reaction IrCp(CO)2* → Ir(cyclo[CCHCHCHCH])(CO)2* + H* on Ir(211) precovered with 7.7 CO per nm², 1.82 nm² surface supercell; harmonic transition-state theory on r²SCAN+rVV10//rev-vdW-DF2 (remark: the same calculation in rev-vdW-DF2 missed its lab check on clean surfaces' barriers; may be too fast, as any rise to the separated fragments isn't counted); log10 of the probability of reaction per impinging gas molecule at 300 °C, provided the layer does not block it 0.0
amorphous In-Ga-Zn oxide (In:Ga:Zn = 1:1:4), O atom (bonded to 1 Ga and 2 Zn; 2.59 Å from the defect) at an O vacancy holding one H (charge -1; as H on metal; the missing O was bonded to 1 In and 2 Zn; nearest metals Zn at 1.6 Å, Zn at 1.8 Å, In at 1.8 Å, Zn at 2.8 Å and In at 2.9 Å); r2SCAN (remark: not checked against measurements; a learned potential made the glass; metals trap two of the electrons, and in HSE06 such forms are almost never as stable as charge +1; without the cell's charged background, about 0.2 eV higher per unit of positive charge; with the core hole its sign may differ); O 1s binding energy shift in the initial-state approximation, relative to the O mean in the pristine film -0.33 eV; change in the atom's initial-state O 1s binding energy on introducing the defect -0.05 eV
reaction of H2O2 with In(OH)2(H2O)–OIn(OH)2(H2O) (model compound for In2O3) in water that cleaves the In–O linkage but not the reagent's O–O bond, 3 additional explicit water molecules, 1 M etchant, pathway in which the metal first binds the incoming group; ωB97M-V/SMD//B3LYP-D4 (remark: this method missed its lab check; the metal has fewer neighbors than in many solids, so may react far more easily than its film; the metal may hold too few waters; ωB97M-V's barriers on metals are below measured ones; forms with a further bridge, which can be much lower, were left out); ΔG‡ component at 25 °C from the electronic energy in vacuum 28.0 kJ/mol; continuum solvation correction ΔΔG_solv to the free-energy barrier at 25 °C 2.4 kJ/mol; ZPE part of the Gibbs barrier (25 °C) 3.6 kJ/mol; thermal enthalpy contribution to ΔG‡ at 25 °C -3.7 kJ/mol; ΔG‡ − ΔH‡ at 25 °C (entropic term, −TΔS‡) 8.1 kJ/mol
Zn vacancy with added H near the interface of amorphous Al2O3 on ZnO(11-20), 2.3 angstroms inside the ZnO from interface 1; HISS (remark: one site in one model; the defect moves or rebonds away from this site; the same calculation in HSE06 missed its lab check); +3/+2 trap level above the ZnO valence band edge 0.23 eV